{"formula": "diamond-cubic germanium", "case": "defect pair of substitutional Ga and a monovacancy, at the measured lattice, charge 0, spin 1/2, about Cs symmetry, nucleus: Ge with 4 Ge at 2.45 to 2.46 Å, 6.29 Å from the atom with the most spin, mean of 2 alike", "xc": "HSE", "remark": "sensitive to the k-mesh; rough, as it's sensitive to the k-mesh; the isotropic part lacks core polarization", "⁷³Ge isotropic HF parameter a [MHz]": -7.42, "anisotropic ⁷³Ge hyperfine coupling constant b (A∥ = a + 2b) [MHz]": -0.92}
{"formula": "wurtzite aluminium nitride", "sg": "P6_3mc", "case": "defect pair of a substitutional Ge impurity at the Al site and a substitutional Ti impurity at the Al site, charge -1, spin 1/2, about Cs symmetry, nucleus: Ge with 3 N at 1.96 to 1.98 Å and 1 Ti at 2.62 Å, part of the defect, 2.62 Å from the atom with the most spin", "xc": "PBEsol on HSE06 geometries", "remark": "the isotropic part lacks core polarization", "⁷³Ge isotropic HF parameter a [MHz]": 43.6, "anisotropic ⁷³Ge hyperfine coupling constant b (A∥ = a + 2b) [MHz]": 1.60}
{"formula": "rutile GeO2", "sg": "P42/mnm", "case": "Sc on Ge's site, charge 0, spin 1/2, about Cs symmetry, nucleus: Ge with 6 O at 1.83 to 1.97 Å, 1.97 Å from the atom with the most spin", "xc": "PBEsol on HSE06 geometries", "remark": "the isotropic part lacks core polarization", "⁷³Ge isotropic HF parameter a [MHz]": 5.14, "anisotropic ⁷³Ge hyperfine coupling constant b (A∥ = a + 2b) [MHz]": 0.08}